Task: estimate the HSE06 on r²SCAN geometries result for an O atom (bonded to 1 In, 1 Ga and 1 Zn; 2.68 Å from the defect) at an O vacancy holding one H (charge -1; as H on metal; the missing O was bonded to 2 In, 1 Ga and 1 Zn; nearest metals In at 1.9 Å, Ga at 1.9 Å, Zn at 2.0 Å, In at 2.7 Å and Ga at 3.6 Å) in amorphous InGaZnO4 (cooled at 270 K/ps) (remark: such values missed their lab check; a learned potential made the glass; it may ionize in a larger cell; metals trap two of the electrons, and in HSE06 such forms are almost never as stable as charge +1).
Answer: oxygen-17 quadrupolar coupling C_Q 4.10 MHz

Task: estimate the DFT-r2SCAN result for cleavage on the (110) plane of Mo (space group Im-3m) (cut between atomic planes 2.23 Å apart).
Answer: unrelaxed E_sep (opening δ = 1.4 Å) 4.307 J m-2, unrelaxed E_sep (opening δ = 1.9 Å) 5.210 J m-2, unrelaxed E_sep (opening δ = 2.6 Å) 5.824 J m-2, unrelaxed E_sep (opening δ = 3.6 Å) 6.109 J m-2 and unrelaxed cleavage energy at full separation 6.197 J m-2

Q: What does rev-vdW-DF2 on r²SCAN+rVV10 geometries give for the reaction Si-CH3 + HBr → Si-Br + CH4 of one molecule with one Si-CH3 bond in OSG network (SiCOH) of composition Si27C18O45H54 with 1.5 silicon atoms per CH3 group (at one 1.85 Å Si–C linkage selected for a low-energy saddle point, target Si bonded to 3 O and 1 C, leaving C to 3 H and 1 Si, with Si–C–X angles of 110°, 111° and 112°) (remark: barely checked against measurements; the glass is a bond-switching model; probably about 0.2 eV too low, to judge by coupled cluster on molecules)?
A: The energy of the activated complex relative to the free gas and the bare glass is 1.20 eV and the ΔE‡ relative to the molecule's lowest minimum beside the bond is 1.51 eV.

Q: What does DFT-r2SCAN give for P at the Ru(0001)/Si-terminated 3C-SiC(111) coincidence interface (solute in place of Ru, 1.2 Å away from the interface plane, areal density one solute per 0.76 nm², 4:3 cell matching, rotation angle 30°, SiC in-plane strains of 1.4% and 1.4%) (remark: not checked against measurements; an idealized interface, with no sites tried inside the SiC)?
A: The energy change on moving the solute from a substitutional site in bulk Ru to the segregation site is -0.89 eV.

Task: estimate the DFT-r2SCAN result for substitutional Cu on the Ni site in Ni2Si (space group Pnma, No. 62) (Ni 4c site with nearest-neighbor Si at 2.32 Å).
Answer: ΔV_rel, 192-site supercell 1.7 Å^3, minimum interatomic distance between the defect atom and Si 2.39 Å, displacement of the Cu defect atom from its site center 0.07 Å and QTAIM charge of the Cu defect atom 0.03 e

Q: What does PBEsol ΔSCF on r²SCAN+rVV10 geometries give for a Cl atom (in Cl3H2MoN; bonded to Mo; one of 2 alike) of the adsorbed product of the step O-MoCl4* + NH3 → O-MoCl3(NH2)* + HCl (earlier: MoCl5 binds at O-H and loses Cl as HCl) on α-cristobalite SiO2 (101) with silanol number αOH = 4.9 nm⁻² (single silanols) (surface concentration Γ = 0.61 nm⁻²) (remark: its lab check passed, but had no case like this; the product may have lower forms)?
A: The Cl 2p3/2 core-level binding energy (CLBE, from the surface's pre-adsorption vacuum level, aligned to one measured peak) is 205.11 eV.

Task: estimate the DFT-r2SCAN result for N_O in amorphous In-Ga-Zn-O (In:Ga:Zn = 5:1:6) (avg. over sites) (remark: a learned potential made the glass; not checked against measurements, and a related check on crystals missed; a single hole may be bound too weakly).
Answer: effective correlation energy U 0.25 eV

Task: estimate the transition-state theory on r²SCAN+rVV10 (no better than guessing on published processes) result for the initial uptake of (ethylcyclopentadienyl)(pyrrolyl)ruthenium with no inhibitor on amorphous Si3N4 film surface (4.3 NH2/nm² and 4.3 NH/nm²) against amorphous SiO2 film surface (4.1 OH/nm²) (precursor gas at 10 Pa) (remark: this method missed its lab check on sticking probabilities; first steps on ideal surfaces, not a film's selectivity; one patch of a glass that a learned potential made; the limits are for a further step that takes 1 s or no time; the slab has a lower form; this approach missed its lab check on selectivity; uptake on SiO2 is rough).
Answer: lower-bound estimate of the decadic logarithm of the uptake-rate ratio of Si3N4 to SiO2 at 150 °C -18.4 and upper limit of log10 of the uptake rate on Si3N4 over that on SiO2 at 150 °C -11.3

Q: What does HSE06 on r²SCAN geometries give for an O atom (bonded to 3 In and 1 Zn; 2.80 Å from the defect) at an O vacancy holding two H (charge +2; as one H on metal and a hydroxyl; the missing O was bonded to 3 In; nearest metals In at 1.8 Å, In at 2.5 Å, In at 2.7 Å, Zn at 3.3 Å and In at 3.5 Å) in amorphous In-Ga-Zn-O (In:Ga:Zn = 3:1:1) (remark: such values missed their lab check; a learned potential made the glass)?
A: The oxygen-17 quadrupolar coupling C_Q is 2.65 MHz.

Task: estimate the scalar-relativistic PBE0 result for an isolated system of one neutral sulfur atom and one neutral gallium atom (lowest-energy electronic solution found, head-on encounter, energy as ECM) (remark: not checked against measurements).
Answer: r_min at 1 eV 1.587 Å, r_min at 3 eV 1.527 Å, r_min at 10 eV 1.389 Å, r_min at 30 eV 1.191 Å, r_min at 100 eV 0.922 Å and r_min at 300 eV 0.701 Å

Q: What does rev-vdW-DF2//r²SCAN+rVV10 give for initially clean Cu(100) after adsorption of 11.8 Br atoms per nm² (periodic surface cell, 1.01 nm² in area) (remark: a rebuilt layer, which a real surface needn't reach; r2SCAN+rVV10 missed its lab check on level shifts)?
A: The work function is 6.07 eV and the Δφ vs. the unmodified surface is 1.31 eV.

Q: What does scalar-relativistic r²SCAN give for an isolated system of one neutral lithium atom and one neutral sodium atom (lowest state found, V(r)/(Z_1Z_2e²/4πε_0r)) (remark: not checked against measurements)?
A: The interatomic screening function at 0.25 Å separation is 0.281, the interatomic screening function at 0.3 Å separation is 0.232, the interatomic screening function at 0.35 Å separation is 0.199, the interatomic screening function at 0.4 Å separation is 0.175, the interatomic screening function at 0.45 Å separation is 0.156 and the interatomic screening function at 0.5 Å separation is 0.136.

Task: estimate the DFT-r2SCAN result for a Zn atom (bonded to 5 O; 3.47 Å from the defect) at an O vacancy holding one H (charge +1; as H on metal; the missing O was bonded to 1 In, 1 Ga and 1 Zn; nearest metals Ga at 1.6 Å, Zn at 2.0 Å, In at 2.4 Å, Zn at 3.5 Å and Zn at 3.7 Å) in amorphous In-Ga-Zn-O (In:Ga:Zn = 2:1:2) (remark: not checked against measurements; a learned potential made the glass; without the cell's charged background, about 0.2 eV higher per unit of positive charge; with the core hole its sign may differ).
Answer: initial-state zinc 1s core-electron binding energy minus its mean value in the film without defects -0.05 eV and initial-state Zn 1s core-level binding energy shift relative to the same atom in the defect-free structure -0.02 eV

Task: estimate the RPBE ΔSCF on r²SCAN+rVV10 geometries result for a C atom (in C3H9Si; bonded to 3 H and Si) of reacted SiMe3Cl (split into C3H9Si (on Ru) and Cl (on Ru)) on bare Ru(0001) (coverage 0.99 per nm²) (remark: its lab check passed, but had no case like this; other products may be lower).
Answer: C 1s XPS peak position on a Fermi-referenced binding-energy scale calibrated with one measured line 283.59 eV

Q: What does DFT-PBEsol give for the tetragonal polymorph of ZrO2 (P42/nmc) (εxx = εyy = -3% referred to the polar phase's (101) plane, this phase's own lowest-energy orientation) (remark: not checked against measurements)?
A: The shortest edge length of the pseudo-cubic unit cell is 4.899 Å, the intermediate pseudocubic lattice constant is 5.106 Å and the longest edge of the pseudocubic cell is 5.203 Å.

Task: estimate the r²SCAN-D4/SMD//B3LYP-D4 with no outer waters result for the aqueous equilibrium [Ag(H2O)5]⁺ + NO3⁻ ⇌ [Ag(NO3)(H2O)3] + 2 H2O (ligand, in any protonation state: nitrate) (remark: the same calculation in ωB97M-V/SMD missed its lab check; the method's mean absolute error on like measurements is 8.8 log units; a structure keeps a stray imaginary mode).
Answer: log10 of the complex formation constant at 25 °C 1.5

Task: estimate the HSE06 ΔSCF on r²SCAN geometries result for a metal with a share of the trapped electrons at an O vacancy holding one H (charge -1; with two electrons trapped on metals) in amorphous In-Ga-Zn-O (In:Ga:Zn = 1:1:2) (remark: not checked against measurements; a learned potential made the glass; most sites may ionize in a larger cell; some sites include a lasting rearrangement of the glass; most sites are probably less stable than at charge +1).
Answer: 1σ scatter in ΔEB(Zn 2p) over 6 sites where the atom is Zn 0.20 eV

Q: What does harmonic transition-state theory on RPBE//rev-vdW-DF2 give for the reaction Al(CH3CH(CH2)CH3)2(CH2CHCH2)* → Al(CH3CH(CH2)CH3)(CH2CHCH2)* + CH3CH(CH2)CH3* on Al/Rh-terminated RhAl(110) (remark: a bond is so stretched that an adsorbate may be little more than its pieces; no saddle was found on the path)?
A: The log10 k_fwd (s⁻¹) at 200 °C is 10.0, the log10 k_fwd (s⁻¹) at 300 °C is 10.7 and the log10 k_fwd (s⁻¹) at 400 °C is 11.1.

Q: What does rev-vdW-DF2 give for solid Ru(C9H15O2)3 (C9H15O2 has SMILES CCCCC(C(C)=O)=C(C)[O-]) (hypothetical P-1 molecular crystal with 2 formula units in the primitive cell, packing taken from the Co analog) (remark: this method missed its lab check on differences between like compounds; this functional's sublimation energies depend on the pseudopotentials)?
A: The static-lattice sublimation energy is 204.9 kJ/mol, the heat of sublimation at 298 K (approximated as static energy − 2RT) is 199.9 kJ/mol, the energy required to separate the crystal into isolated molecules frozen at their crystal geometry is 224.3 kJ/mol and the conformational energy change from the in-crystal to the relaxed gas-phase geometry is -19.5 kJ/mol.

Task: estimate the HSE06 ΔSCF on r²SCAN geometries result for a vacancy on the La sublattice next to interstitial H in A-La2O3 (charge -2, atom: O with 3 La at 2.29 to 2.33 Å, 2.5 Å from the defect) (remark: such values missed their lab check).
Answer: oxygen 1s core-electron binding energy minus its value at the same site in the defect-free lattice -0.65 eV and O 1s binding energy minus its site-averaged value in the defect-free lattice -0.52 eV

Q: What does r²SCAN with HSE06 band edges give for Pb on Al's site in wurtzite AlN (space group P63mc) (in the growth that favours it most, with chemical potentials relative to the elements of 0 eV for Pb and -2.23 eV for Al) (remark: not checked against measurements)?
A: The E_f(q = +1, EF = E_VBM) is 1.57 eV, the E_f(q = 0, EF = E_VBM) is 4.98 eV, the E_f(q = -1, EF = E_VBM) is 8.70 eV, the E_f(q = -2, EF = E_VBM) is 14.68 eV, the E_f(q = -3, EF = E_VBM) is 20.84 eV and the ΔHf (EF = E_VBM + Eg/2) is 4.37 eV.

Q: What does rev-vdW-DF2 give for *CH2CHCH → *CHCHCH + *H on the Co/Si-terminated CoSi2(110) facet?
A: The breaking C-H bond distance at the TS is 1.77 Å, the magnitude of the imaginary vibrational wavenumber at the saddle point, slab kept rigid is 675 cm-1, the net Bader charge of the adsorbate at the transition state is -1.48 e and the ZPE correction to the forward barrier is -0.16 eV.

Q: What does r²SCAN+rVV10 give for Al 2-mer on monolayer hexagonal BN (most stable horizontal arrangement)?
A: The min. d(Al–Al), intracluster is 2.70 Å, the min. distance to a surface nitrogen atom is 2.83 Å, the qB(cluster) is 0.10 e, the cluster net spin magnetic moment from Hirshfeld analysis is 1.7 μ_B and the adhesion energy relative to the free cluster frozen in its supported geometry (positive = bound) is 0.53 eV.

Task: estimate the r²SCAN+rVV10 result for one Cr atom on free-standing monolayer 1H-MoTe2 with O in place of one Te of the upper face (at its deepest site).
Answer: shortest Cr-Te distance 2.77 Å